DFT (LDA) run on ordered In₀.₅Al₀.₅P₀.₅As₀.₅ (R3m, no. 160), -1% biaxial strain in the (0001) plane finished: cell volume per atom = 23.2 Å³ per atom
DFT-PBEsol run on Ta2W4CN5 (P3m1) (remark: doubtful: it includes the strain energy of another functional's geometry) finished: formation energy from the elements = -0.73 eV per atom
SevenNet-l3i5 (machine-learned potential) run on CdMnTe2 (P4/mmm) (remark: not the ground state) finished: formation energy from the elements = -0.17 eV per atom
DFT-PBEsol run on In2GaAlS6 (R3) finished: directionally averaged hole effective mass (harmonic mean) = 0.634 m_e
DFT-PBEsol run on ScInN2 (C2/m) finished: D_calc = 6.542 g/cm³, average nearest-neighbor distance = 2.238 Å, unit-cell parameter a = 10.19 Å, lattice parameter b = 4.575 Å, cell length c = 9.154 Å, cell angle beta (conventional cell) = 116.7 °
DFT-PBEsol run on ordered Ge₂PBr₀.₅Cl₀.₅, sheet, +3% uniaxial strain in its plane, at right angles to a shortest lattice vector (remark: doubtful) finished: ionization potential (IP) = 5.43 eV
PBE0@PBE run on sinoite (disilicon dinitride oxide), -2.4% uniaxial strain along [010] finished: calculated smallest direct gap = 7.187 eV
DFT-PBE run on SnTiSr₂O₆ (P4/mbm, no. 127) finished: D_calc = 5.608 g/cm³, average nearest-neighbor distance = 2.128 Å, unit-cell parameter a = 5.652 Å, cell length c = 8.118 Å, ⟨dNN⟩ (Ti site, 6-fold coordination) = 1.986 Å
DFT-PBE run on MgS (P63mc), -1.5% uniaxial strain along [1-100], other dimensions held finished: conduction-band effective mass = 0.26 m_e
DFT-PBEsol run on ordered In₀.₂₅Ga₀.₆₂₅Al₀.₁₂₅P (P3m1, no. 156), +1% uniaxial strain along [1-100] finished: mean lateral strain ε_lat = -0.231 %
PET-MAD-S 1.6 (machine-learned potential) run on AlSc₂YN₄ (I4̄m2, no. 119) finished: cell volume per atom = 11.6 Å³ per atom
DFT-r2SCAN run on K2BiSbF12 (Cmmm), +3% uniaxial strain along [100] finished: calculated E_gap = 3.80 eV
MACE-MPA-0 (machine-learned potential) run on potassium arsenite (R3̄m, no. 166) finished: bulk modulus K = 79 GPa
PBE0@PBE run on YLa₅O₉ (P3m1, no. 156), +6.75% shear strain between [0001] and [1-100] finished: calculated E_gap = 6.46 eV
DFT-PBE run on Ni₆FeMn (P4/mmm, no. 123) finished: unit-cell parameter a = 5.028 Å, cell length c = 3.561 Å, D_calc = 8.540 g/cm³, average nearest-neighbor distance = 2.499 Å, shortest Fe–neighbor distance in the first coordination shell = 2.503 Å, longest Fe bond length in the first coordination shell = 2.514 Å
PBE+D3(BJ) run on ZrSn4S10 (P-3m1), +0.8% biaxial strain in the (0001) plane finished: cell volume per atom = 22.6 Å³ per atom
DFT-PBEsol run on ordered Mg₀.₇₅Zn₀.₂₅O (R3̄m, no. 166), at 9 GPa finished: volume strain εV = -4.733 %
RPBE run on LuGaO₃ (Imm2, no. 44) (remark: doubtful: it includes the strain energy of another functional's geometry) finished: formation energy from the elements = -2.30 eV per atom
SevenNet-l3i5 (machine-learned potential) run on CoCuSi2As2 (R3m) finished: bulk modulus K = 133 GPa
DFT-PBE run on SnZrSr₂O₆ (I4/m, no. 87) (remark: without LO-TO splitting) finished: ω_max(Γ) = 751 cm⁻¹
DFT (LDA) run on ordered GaTe₀.₂₅Se₀.₂₅S₀.₅ (P3m1, no. 156) finished: cell volume per atom = 23.4 Å³ per atom
r2SCAN+rVV10 run on TiBi₃Te₆, sheet finished: max. atomic spin moment ms = 0.885 μ_B
rVV10 run on FeNi₂ClBr₅ (P3m1, no. 156) finished: density of states within about 0.2 eV of the Fermi energy = 0.426 states/eV per atom, spin polarization near the Fermi level = -100 %, max. atomic spin moment ms = 3.469 μ_B
DFT-r2SCAN run on Sn₂Si₂CGe₃ (Pm, no. 6) finished: unit-cell parameter a = 5.568 Å, lattice parameter b = 3.922 Å, cell length c = 7.842 Å, D_calc = 5.076 g/cm³, average nearest-neighbor distance = 2.225 Å, cell angle beta (conventional cell) = 90.28 °
DFT-PBE run on ordered Pt₂Ge₀.₂₅Si₀.₇₅ (P2/m, no. 10), +1% biaxial strain in the (001) plane finished: cell volume per atom = 16.3 Å³ per atom
DFT-r2SCAN run on Co₃Nb₂Ta (P4/mmm, no. 123), no spin (remark: doubtful: it includes the strain energy of another functional's geometry) finished: total energy with respect to the ferromagnetically initialised solution = 420.7 meV per Co atom
PET-MAD-S 1.6 (machine-learned potential) run on CSi₅ (P3m1, no. 156) finished: C44 = 60.76 GPa, Poisson's ratio (Hill) = 0.251, empirical Vickers hardness estimate = 9.521 GPa, polycrystalline longitudinal elastic wave velocity vl = 8.653 km s⁻¹, isotropic aggregate VS = 4.990 km s⁻¹, Debye temperature from elastic wave velocities = 645.9 K
DFT (LDA) run on SnMgCSe (R3m, no. 160) finished: lowest Γ-point phonon frequency excluding acoustic modes (imaginary reported as negative) = 98.48 cm⁻¹
DFT-r2SCAN run on SnNb₃Zr₃Sb (R3, no. 146), +3.38% shear strain between [1-100] and [0001] finished: calculated E_gap = 0.00 eV
rVV10 run on In₃Ag₂ (C2/m, no. 12), at 2 GPa finished: calculated E_gap = 0.00 eV
DFT-PBE run on ordered ZnS₀.₅Se₀.₅ (P4̄m2, no. 115), +1% biaxial strain in the (001) plane finished: εzz (z normal to the (001) plane) = -1.144 %
PBE+D3(BJ) run on AlBiO₃ (R3̄c, no. 167) (remark: doubtful: it includes the strain energy of another functional's geometry) finished: formation energy from the elements = -2.19 eV per atom